First-principles data

Crystal	System	Theory	Remark	Result
amorphous SiO2 with 4.1 OH/nm²	reaction OH* + EtSH → SEt* + H2O (EtSH = ethanethiol), 1.45 nm² cell, gas at 10 Pa	transition-state theory on optB88-vdW//r²SCAN+rVV10	r2SCAN+rVV10 missed its lab check on sticking probabilities; one patch of a glass that a learned potential made; the slab has a lower form	log10 of the net rate per site in s⁻¹, ignoring competing reactions (150 °C) -11.4; log10 of the net rate per site in s⁻¹, ignoring competing reactions (250 °C) -9.3; log10 of the net rate per site in s⁻¹, ignoring competing reactions (350 °C) -7.9; log10 of the net rate per site in s⁻¹, ignoring competing reactions (450 °C) -6.8
clean ruthenium (0001) surface	reaction RuO4 → RuO3* + O* at a full inhibitor layer of aniline (bound by aniline → C6H6N* + ½ H2; 1.9 per nm²), 1.57 nm² cell, gas at 10 Pa	transition-state theory on r²SCAN+rVV10	not checked against measurements; an upper limit; with estimated vibrations	log10 of the net rate per site in s⁻¹, ignoring competing reactions (150 °C) 4.3; log10 of the net rate per site in s⁻¹, ignoring competing reactions (250 °C) 4.3; log10 of the net rate per site in s⁻¹, ignoring competing reactions (350 °C) 4.2
amorphous Al2O3 with 7.2 OH/nm²	reaction O-H* + MoO2Cl2 → O-MoO2Cl* + HCl at a full inhibitor layer of tris(dimethylamino)(methyl)silane (bound by SiMe(NMe2)3 + H* → SiC5H15N2* + C2H7N; 1.8 per nm²), less one molecule per cell,, 1.11 nm² cell, gas at 10 Pa	transition-state theory on HSE06-D3(BJ)//r²SCAN+rVV10	not checked against measurements; one patch of a glass that a learned potential made; other bonds change too; the slab has a lower form; with estimated vibrations	log10 of the net rate per site in s⁻¹, ignoring competing reactions (250 °C) 4.2; log10 of the net rate per site in s⁻¹, ignoring competing reactions (400 °C) 4.2; log10 of the net rate per site in s⁻¹, ignoring competing reactions (550 °C) 4.1
amorphous TiO2 with 4.1 OH per nm²	reaction O-H* + Ru(EtCp)(NC4H4) → O-Ru(NC4H4)* + EtCpH (Ru(EtCp)(NC4H4) = (ethylcyclopentadienyl)(pyrrolyl)ruthenium), 1.46 nm² cell, gas at 10 Pa	transition-state theory on rev-vdW-DF2//r²SCAN+rVV10	this method missed its lab check on sticking probabilities; one patch of a glass that a learned potential made; other bonds change too; the product can fall back, so it assumes a further step that takes 1 s; the saddle may be that of another motion; with estimated vibrations	log10 of the net rate per site in s⁻¹, ignoring competing reactions (150 °C) -18.7; log10 of the net rate per site in s⁻¹, ignoring competing reactions (250 °C) -16.3; log10 of the net rate per site in s⁻¹, ignoring competing reactions (350 °C) -16.0; log10 of the net rate per site in s⁻¹, ignoring competing reactions (450 °C) -15.8
clean tungsten (110) surface	reaction HfCpCl3 → Hf(C5H5)Cl2* + Cl* (HfCpCl3 = trichloro(cyclopentadienyl)hafnium) at a full inhibitor layer of (dimethylamino)trimethylsilane (bound by SiMe3(NMe2) → SiC5H14N* + ½ H2; 2.0 per nm²), less one molecule per cell,, 1.48 nm² cell, gas at 10 Pa	transition-state theory on rev-vdW-DF2//r²SCAN+rVV10	not checked against measurements; an upper limit; with estimated vibrations	log10 of the net rate per site in s⁻¹, ignoring competing reactions (150 °C) 4.1; log10 of the net rate per site in s⁻¹, ignoring competing reactions (250 °C) 4.1; log10 of the net rate per site in s⁻¹, ignoring competing reactions (350 °C) 4.1
amorphous Si3N4 with surface densities of 4.3 NH2 and 4.3 NH per nm²	reaction N-H* + SiHCl3 → N-SiCl3* + H2, 1.16 nm² cell, gas at 10 Pa	transition-state theory on HSE06-D3(BJ)//r²SCAN+rVV10	r2SCAN+rVV10 missed its lab check on sticking probabilities; includes a surface proton's move; its edge-sharing tetrahedra may be unusually reactive; one patch of a glass that a learned potential made; other bonds change too; the slab has a lower form; with estimated vibrations	log10 of the net rate per site in s⁻¹, ignoring competing reactions (150 °C) 0.0; log10 of the net rate per site in s⁻¹, ignoring competing reactions (250 °C) -0.2; log10 of the net rate per site in s⁻¹, ignoring competing reactions (350 °C) -0.4; log10 of the net rate per site in s⁻¹, ignoring competing reactions (450 °C) -0.5
amorphous HfO2 with 6.7 OH/nm²	reaction O-H* + PH3 → O-PH2* + H2, 1.19 nm² cell, gas at 10 Pa	transition-state theory on r²SCAN+rVV10	this method missed its lab check on sticking probabilities; a lower path may exist; one patch of a glass that a learned potential made; with estimated vibrations	log10 of the net rate per site in s⁻¹, ignoring competing reactions (150 °C) -21.4; log10 of the net rate per site in s⁻¹, ignoring competing reactions (250 °C) -17.1; log10 of the net rate per site in s⁻¹, ignoring competing reactions (350 °C) -14.2; log10 of the net rate per site in s⁻¹, ignoring competing reactions (450 °C) -12.0
4H-SiC(0001) with 1 ML of H (one atop each surface Si)	reaction Si-H* + Hf(NMe2)4 → Si-Hf(NMe2)3* + HNMe2 (Hf(NMe2)4 = tetrakis(dimethylamido)hafnium), 0.98 nm² cell, gas at 10 Pa	transition-state theory on ωB97M-V//r²SCAN+rVV10	r2SCAN+rVV10 missed its lab check on sticking probabilities; from a constrained structure, not a true saddle; on the hexagonally stacked one of this polytype's two terraces; with estimated vibrations	log10 of the net rate per site in s⁻¹, ignoring competing reactions (150 °C) -8.0; log10 of the net rate per site in s⁻¹, ignoring competing reactions (250 °C) -7.5; log10 of the net rate per site in s⁻¹, ignoring competing reactions (350 °C) -7.2; log10 of the net rate per site in s⁻¹, ignoring competing reactions (450 °C) -6.9
Mo native oxide, modeled as a-MoO3 with 4.1 OH/nm²	reaction O-H* + MoO2Cl2 → O-MoOCl2(OH)*, 1.46 nm² cell, gas at 10 Pa	transition-state theory on r²SCAN+rVV10	this method missed its lab check on sticking probabilities; an approximate top, which may be no true saddle; one patch of a glass that a learned potential made; the product can fall back, so it assumes a further step that takes 1 s; with estimated vibrations	log10 of the net rate per site in s⁻¹, ignoring competing reactions (150 °C) -9.3; log10 of the net rate per site in s⁻¹, ignoring competing reactions (250 °C) -10.1; log10 of the net rate per site in s⁻¹, ignoring competing reactions (350 °C) -10.7; log10 of the net rate per site in s⁻¹, ignoring competing reactions (450 °C) -11.0
clean copper (111) surface	reaction [CHO2]* + HfCp(NMe2)3 → NMe2* + [CHO2]Hf(C5H5)(NMe2)2* (HfCp(NMe2)3 = (cyclopentadienyl)tris(dimethylamido)hafnium) at a full inhibitor layer of HCOOH (bound by HCOOH → CHO2* + ½ H2; 6.7 per nm²), 1.48 nm² cell, gas at 10 Pa	transition-state theory on r²SCAN+rVV10	not checked against measurements; a lower path may exist; a surface atom is drawn up, over an unknown barrier; an unconfirmed saddle; the product can fall back, so it assumes a further step that takes 1 s; with estimated vibrations	log10 of the net rate per site in s⁻¹, ignoring competing reactions (150 °C) -15.9; log10 of the net rate per site in s⁻¹, ignoring competing reactions (250 °C) -15.9; log10 of the net rate per site in s⁻¹, ignoring competing reactions (350 °C) -15.8
TiN (100), bare	reaction Ru(dmbd)(CO)3 → Ru(CO)3* + dmbd* (Ru(dmbd)(CO)3 = tricarbonyl(2,3-dimethylbutadiene)ruthenium) at a full inhibitor layer of butylphosphonic acid (bound by BuPO3H2 → PC4H10O3* + ½ H2; 5.6 per nm²), 1.78 nm² cell, gas at 10 Pa	transition-state theory on r²SCAN+rVV10	not checked against measurements; a structure isn't fully relaxed; a surface atom is drawn up, over an unknown barrier; from a constrained structure, not a true saddle; its electronic state is in doubt; the final products' energy is unknown; the inhibitors move aside, over an unknown barrier; with estimated vibrations	log10 of the net rate per site in s⁻¹, ignoring competing reactions (150 °C) -112.0; log10 of the net rate per site in s⁻¹, ignoring competing reactions (250 °C) -91.3; log10 of the net rate per site in s⁻¹, ignoring competing reactions (350 °C) -77.2
2×1-reconstructed Si(100) with both atoms of each dimer terminated by one H apiece	reaction Si-H* + Hf(NMe2)4 → Si-NMe2* + HfH(NMe2)3 (Hf(NMe2)4 = tetrakis(dimethylamido)hafnium) at a full inhibitor layer of butylphosphonic acid (bound by BuPO3H2 + H* → PC4H10O3* + H2; 5.1 per nm²), 1.18 nm² cell, gas at 10 Pa	transition-state theory on HSE06-D3(BJ)//r²SCAN+rVV10	not checked against measurements; a surface atom is drawn up, over an unknown barrier; from a constrained structure, not a true saddle; other bonds change too; the final products' energy is unknown; with estimated vibrations	log10 of the net rate per site in s⁻¹, ignoring competing reactions (150 °C) -72.6; log10 of the net rate per site in s⁻¹, ignoring competing reactions (250 °C) -59.7; log10 of the net rate per site in s⁻¹, ignoring competing reactions (350 °C) -51.0